Computed values

Formula; Symmetry; Theory; Transverse sound velocity v_t of the polycrystalline aggregate [km/s]; Debye characteristic temperature from elastic data [K]
Pt2Mo3Nb3; R32; SevenNet-0 (machine-learned potential); 1.872; 247.3
GaAl3Mg2Te8; C2; MACE-MPA-0+D3(BJ) (machine-learned potential); 1.861; 195.2
Au2CuBa4; C2/m; DFT (PBEsol); 1.241; 123.5
Hf5NbB4; P4/m; PET-OMat-S (machine-learned potential); 2.724; 371.8
AcLi3AsP; C2/m; DFT (r2SCAN); 2.868; 348.1
Al5P2Sb3; Imm2; PET-OMat-S (machine-learned potential); 3.079; 343.8
Al5Ni2Ti4; P2/m; DFT (PBEsol); 4.149; 554.1
Cs3K2RbS6; Imm2; DFT (PBEsol); 1.252; 125.3
Sn2Sc3Zr3; Fmmm; DFT (r2SCAN); 2.602; 306.8
Cu2Pt6CaBa3; R3m; SevenNet-0 (machine-learned potential); 1.552; 189.4
Al2Ag2SO3; C2; DFT (r2SCAN); 2.360; 324.2
Fe4V3TaP4; Pm; PET-OMat-S (machine-learned potential); 4.022; 585.2
MoVNbSi2; Cmmm; PET-MAD-S 1.6 (machine-learned potential); 3.872; 525.5
AlMgSrSi3; P3m1; PET-MAD-S 1.6 (machine-learned potential); 2.985; 363.5
SrBa2S3; Immm; DFT (PBEsol); 2.576; 274.1
CdKRbCsF5; Imm2; DFT (PBEsol); 1.824; 224.0